According to DFT (LDA), a monoclinic InAl3P4(010) slab (Cm) (5.9 Å thick layer) has an electron affinity of 4.61 eV.